Computed values

Compound	System	Method	Remark	Result
amorphous HfO2 with 6.7 OH per nm²	surface O atom (bonded to H and Hf, and to Si of the adsorbate; 2.0 Å below the adsorbate-free surface's top heavy atom; one of 2 alike) beside intact adsorbed SiF4, coverage 0.84 per nm²	HSE06 ΔSCF on r2SCAN+rVV10 geometries	its lab check passed, but had no case like this; one small patch, and a learned potential made the glass	O 1s core-level binding energy (CLBE, from the surface's pre-adsorption vacuum level, aligned to one measured peak) 536.86 eV; O 1s core-level shift with respect to the substrate line 2.51 eV
OH-terminated amorphous SiO2 (4.1 OH nm⁻²)	surface O atom (bonded to 2 Si, and to Al of the adsorbate; 1.0 Å below the adsorbate-free surface's top heavy atom) beside intact adsorbed AlMe2(OiPr), areal coverage of 0.69 per square nanometer	PBEsol ΔSCF on r2SCAN+rVV10 geometries	its lab check passed, but had no case like this; one small patch, and a learned potential made the glass; the surface is metastable, as it has a lower form; at best metastable, as a reacted form is lower	O 1s core-level binding energy (CLBE, from the surface's pre-adsorption vacuum level, aligned to one measured peak) 537.71 eV; O 1s core-level shift with respect to the substrate line -0.45 eV
Mo(110)-(2×1) with 0.5 ML of O in threefold hollow sites	O atom (bonded to C, and to 2 Mo of the surface; O-C 1.19 Å, O-surface Mo 2.40 to 2.56 Å) of intact adsorbed Mo(CO)6, areal coverage of 0.89 per square nanometer	RPBE ΔSCF on r2SCAN+rVV10 geometries	its lab check passed, but had no case like this; at best metastable, as a reacted form is lower	BE(O 1s) relative to the Fermi edge with single-line experimental calibration 532.60 eV
hydroxylated α-Al2O3(0001), with 15.3 bridging OH per nm²	O atom (in CH4AlO; bonded to H and Al; accepting an H bond from O) of the adsorbed product of the step O-AlMe2* + H2O → O-AlMe(OH)* + CH4 (earlier: AlMe3 monomer binds at O-H and loses Me as CH4), coverage 0.73 per nm²	PBEsol ΔSCF on r2SCAN+rVV10 geometries	its lab check passed, but had no case like this; the product may have lower forms	O 1s core-level binding energy (CLBE, from the surface's pre-adsorption vacuum level, aligned to one measured peak) 535.30 eV; O 1s core-level shift with respect to the substrate line 0.96 eV
bare a-InGaZnO4	surface O atom (bonded to H, Ga and In; donating an H bond to O; 0.3 Å below the adsorbate-free surface's top heavy atom) beside reacted HCl (split into Cl (on Zn) and H (on O)), areal coverage of 0.86 per square nanometer	HSE06 ΔSCF on r2SCAN+rVV10 geometries	its lab check passed, but had no case like this; one small patch, and a learned potential made the glass; other products may be lower	O 1s core-level binding energy (CLBE, from the surface's pre-adsorption vacuum level, aligned to one measured peak) 538.39 eV; O 1s core-level shift with respect to the substrate line 2.34 eV
OH/H-terminated Si(100)-(2×1) (one of each per dimer, all OH on the same side of the dimer row)	surface O atom (bonded to Si, and to Zr of the adsorbate; level with the adsorbate-free surface's top heavy atom) beside reacted Zr(NMe2)4 (turned into C8H25N4Zr (with H from the slab, on O)), areal coverage of 0.85 per square nanometer	HSE06 ΔSCF on r2SCAN+rVV10 geometries	its lab check passed, but had no case like this; other products may be lower	O 1s core-level binding energy (CLBE, from the surface's pre-adsorption vacuum level, aligned to one measured peak) 534.88 eV
H-covered Ru(0001) (θ = 1 ML, fcc sites)	O atom (bonded to 3 Ru of the surface) of adsorbed atomic O, areal coverage of 0.99 per square nanometer	r2SCAN ΔSCF on r2SCAN+rVV10 geometries	at best metastable, as a reacted form is lower; a bond of the surface opens	BE(O 1s) relative to the Fermi edge with single-line experimental calibration 529.97 eV